Computed values

formula & space group & case & method & remark & result & observed \\
\hline
WSiC$_{2}$ & No. 160 & W-site Sb ($\mathrm{Sb_{W}}$) (site 2 of 4), 25% Sb doping & DFT (PBEsol) & - & density of states within about 0.4 eV of the Fermi energy 0.345 states/eV per atom & - \\
Sr$_{2}$LaMg$_{3}$Pd$_{6}$Hg$_{3}$ & No. 22 & - & MS2 & - & density of states within about 0.4 eV of the Fermi energy 0.427 states/eV per atom & - \\
HfTiIr$_{2}$Co$_{2}$Zn$_{2}$ & No. 115 & - & DFT-LDA & doubtful: the average over energy may be far from the value at the Fermi level itself, and can even change the other way & density of states within about 0.4 eV of the Fermi energy 0.392 states/eV per atom & - \\
UPS & No. 129 & - & DFT-LDA & - & density of states within about 0.4 eV of the Fermi energy 1.686 states/eV per atom; spin polarization near E$_{F}$ 46.45 %; largest single-site spin moment (m$_{max}$) 1.449 Bohr magnetons & ordered moment = 1.6 μB (ZrSiS type, for U) \\
W$_{2}$B & No. 140 & W-site Hf ($\mathrm{Hf_{W}}$), 1 of 16 replaced & r2SCAN meta-GGA & - & density of states within about 0.4 eV of the Fermi energy 0.472 states/eV per atom & - \\
Y$_{2}$Ge$_{2}$Bi & No. 127 & - & DFT-LDA & - & density of states within about 0.4 eV of the Fermi energy 0.587 states/eV per atom & - \\
AuCu$_{4}$Si & No. 12 & neutral antisite Si on the Au sublattice ($\mathrm{Si_{Au}}$), cell size N$_{atoms}$ = 24 & DFT (PBEsol) & - & density of states within about 0.4 eV of the Fermi energy 0.313 states/eV per atom & - \\
Sn$_{2}$Pt$_{2}$S$_{3}$Se$_{5}$ & No. 156 & Pt-site In ($\mathrm{In_{Pt}}$) (next to 6 Se), 1 of 6 replaced & rVV10 & - & density of states within about 0.4 eV of the Fermi energy 0.249 states/eV per atom & - \\
Ag$_{4}$In & No. 87 & - & LDA+SOC & - & density of states within about 0.4 eV of the Fermi energy 0.284 states/eV per atom & - \\
Pt$_{5}$Zn$_{6}$ & No. 71 & neutral antisite Pt on the Zn sublattice ($\mathrm{Pt_{Zn}}$) (12-fold site), cell size N$_{atoms}$ = 33 & r2SCAN meta-GGA & - & density of states within about 0.4 eV of the Fermi energy 0.270 states/eV per atom & - \\
Hf5Sn4 & P63/mcm & - & r2SCAN+rVV10 & - & density of states within about 0.4 eV of the Fermi energy 0.476 states/eV per atom & - \\
Heusler MnCo2Si & Fm-3m & Nb substituting for Si, 1 in 8 & r2SCAN-L & - & density of states within about 0.4 eV of the Fermi energy 0.313 states/eV per atom; spin polarization near E$_{F}$ 94.04 %; total spin moment m$_{s}$ of the cell 41 Bohr magnetons; largest single-site spin moment (m$_{max}$) 3.190 Bohr magnetons & - \\